Computed values

RPBE on r2SCAN+rVV10 geometries run on a shorted capacitor of polar (Pca21) Hf0.5Zr0.5O2 (001) between Ti-ended TiN(111) electrodes, 8 cation planes thick, ordered alloy, rock-salt TiN strained to fit the film, abrupt single-domain model, polarization counted from cubic fluorite, with 1 O added for each outermost cation at its top interface (remark: not checked against measurements) finished: energy asymmetry between the polar states, E(P_up) − E(P_down) = -0.23 J/m2
LDA on r2SCAN+rVV10 geometries run on short-circuited Pt(001)/PbTiO₃(001)/Pt(001) capacitor with a tetragonal P4mm film, 17 cation planes thick, ending in TiO2, fcc Pt strained to fit the film, abrupt single-domain model, with Zr in place of all the outermost cations at its top interface (remark: not checked against measurements) finished: energy asymmetry between the polar states, E(P_up) − E(P_down) = -0.82 J/m2
PBEsol with a finer k-mesh on r2SCAN+rVV10 geometries run on ferroelectric Pca2_1 Hf₀.₅Zr₀.₅O₂(111) film sandwiched between Ru(0001) electrodes under short-circuit conditions, 6 cation planes thick, ordered alloy, hcp Ru strained to fit the film, abrupt single-domain model, polarization counted from cubic fluorite, with 1/2 O removed and 1/2 F added for each outermost cation at its top interface (remark: not checked against measurements) finished: energy asymmetry between the polar states, E(P_up) − E(P_down) = -0.11 J/m2
PBEsol with a finer k-mesh on r2SCAN+rVV10 geometries run on ferroelectric Pca2_1 Hf₀.₅Zr₀.₅O₂(001) film sandwiched between W(110) electrodes under short-circuit conditions, 8 cation planes thick, ordered alloy, bcc W strained to fit the film, abrupt single-domain model, polarization counted from cubic fluorite, with Ta in place of all the outermost cations and 1/2 O added for each outermost cation at its top interface (remark: not checked against measurements) finished: energy asymmetry between the polar states, E(P_up) − E(P_down) = -0.35 J/m2
PBEsol on r2SCAN+rVV10 geometries run on short-circuited Ir(001)/BaTiO₃(001)/Ir(001) capacitor with a tetragonal P4mm film, 16 cation planes thick, ending in TiO2 below and BaO above, fcc Ir strained to fit the film, abrupt single-domain model (remark: not checked against measurements) finished: energy asymmetry between the polar states, E(P_up) − E(P_down) = -0.55 J/m2
RPBE on r2SCAN+rVV10 geometries run on w-Al₀.₆₇Sc₀.₃₃N(0001) capacitor (Pt(111) electrodes, shorted, V = 0), 8 cation planes thick, ordered alloy with zigzag chains of the rarer cation, fcc Pt strained to fit the film, abrupt single-domain model, with 1/3 N removed for each outermost cation at its top interface (remark: not checked against measurements) finished: energy asymmetry between the polar states, E(P_up) − E(P_down) = 0.62 J/m2
r2SCAN+rVV10 run on short-circuited V(001)/PbTiO₃(001)/V(001) capacitor with a tetragonal P4mm film, 16 cation planes thick, ending in TiO2 below and PbO above, bcc V strained to fit the film, abrupt single-domain model (remark: not checked against measurements; the electrode is strained by up to 7.9%) finished: energy asymmetry between the polar states, E(P_up) − E(P_down) = -0.03 J/m2
LDA on r2SCAN+rVV10 geometries run on SrRuO₃/t-BaTiO₃ (P4mm)/SrRuO₃ (001) junction with SrO-terminated electrodes at zero bias (short circuit), 17 cation planes thick, ending in TiO2, cubic perovskite SrRuO3 strained to fit the film, abrupt single-domain model, with Hf in place of all the outermost cations at its top interface (remark: not checked against measurements) finished: energy asymmetry between the polar states, E(P_up) − E(P_down) = 0.03 J/m2
PBEsol with a finer k-mesh on r2SCAN+rVV10 geometries run on a shorted capacitor of polar (Pca21) Hf0.5Zr0.5O2 (001) between Mo(110) electrodes, 8 cation planes thick, ordered alloy, bcc Mo strained to fit the film, abrupt single-domain model, polarization counted from cubic fluorite, with Nb in place of all the outermost cations and 1/2 O added for each outermost cation at its top interface (remark: not checked against measurements) finished: energy asymmetry between the polar states, E(P_up) − E(P_down) = -0.64 J/m2
spin-polarized r2SCAN+rVV10 on geometries relaxed without spin run on a shorted capacitor of tetragonal (P4mm) KNbO3 (001) between TiC(001) electrodes, 16 cation planes thick, ending in NbO2 below and KO above, rock-salt TiC strained to fit the film, abrupt single-domain model (remark: not checked against measurements; the electrode is strained by up to 8.1%) finished: energy asymmetry between the polar states, E(P_up) − E(P_down) = 0.01 J/m2
r2SCAN+rVV10 run on short-circuited Al(001)/KNbO₃(001)/Al(001) capacitor with a tetragonal P4mm film, 16 cation planes thick, ending in NbO2 below and KO above, fcc Al strained to fit the film, abrupt single-domain model (remark: not checked against measurements; an electrode reconstructed) finished: energy asymmetry between the polar states, E(P_up) − E(P_down) = 0.03 J/m2
PBEsol with a finer k-mesh on r2SCAN+rVV10 geometries run on a shorted capacitor of tetragonal (P4mm) PbTiO3 (001) between SrO-ended SrRuO3(001) electrodes, 17 cation planes thick, ending in TiO2, cubic perovskite SrRuO3 strained to fit the film, abrupt single-domain model, with Hf in place of all the outermost cations at its top interface (remark: not checked against measurements) finished: energy asymmetry between the polar states, E(P_up) − E(P_down) = 0.39 J/m2
PBEsol with a finer k-mesh on r2SCAN+rVV10 geometries run on shorted capacitor of wurtzite Al0.67Sc0.33N (0001) on Pt(111) and under Al(111), 8 cation planes thick, ordered alloy with zigzag chains of the rarer cation, fcc Pt and fcc Al strained to fit the film, abrupt single-domain model (remark: not checked against measurements; an electrode reconstructed) finished: energy asymmetry between the polar states, E(P_up) − E(P_down) = 2.04 J/m2
r2SCAN+rVV10 run on a shorted capacitor of tetragonal (P4mm) BaTiO3 (001) between Co-ended CoAl(001) electrodes, 16 cation planes thick, ending in TiO2 below and BaO above, CsCl-type CoAl strained to fit the film, abrupt single-domain model (remark: not checked against measurements) finished: energy asymmetry between the polar states, E(P_up) − E(P_down) = -0.01 J/m2
PBEsol on r2SCAN+rVV10 geometries run on PbTiO₃(001) thin-film capacitor (polar tetragonal P4mm phase) with Rh-terminated RhAl(001) electrodes at zero bias (short circuit), 16 cation planes thick, ending in TiO2 below and PbO above, CsCl-type RhAl strained to fit the film, abrupt single-domain model (remark: not checked against measurements; the electrode is strained by up to 7.8%) finished: energy asymmetry between the polar states, E(P_up) − E(P_down) = -0.57 J/m2
r2SCAN+rVV10 run on PbTiO₃(001) thin-film capacitor (polar tetragonal P4mm phase) with Ir-terminated IrAl(001) electrodes at zero bias (short circuit), 16 cation planes thick, ending in TiO2 below and PbO above, CsCl-type IrAl strained to fit the film, abrupt single-domain model (remark: not checked against measurements; the electrode is strained by up to 8.3%) finished: energy asymmetry between the polar states, E(P_up) − E(P_down) = -0.75 J/m2